First-principles data

Within r2SCAN meta-GGA, the Ga vacancy-3H complex in the near-interface region of Al2O3 on GaN(0001) (0.8 Å from the Al2O3/Ga-face GaN(0001) interface (interface 1), on the GaN side) (remark: one site in one model; this method missed its lab check) is found to have a d(N-H), q = 0 of 1.015 Å, a ν̃_harm(N-H), charge state 0 of 3506 1/cm, an anharmonic N-H stretch wavenumber, charge state 0 of 3359 1/cm, a harmonic N-D stretching-mode wavenumber in the 0 charge state of 2562 1/cm and an anharmonic ν(N-D), q = 0 of 2483 1/cm.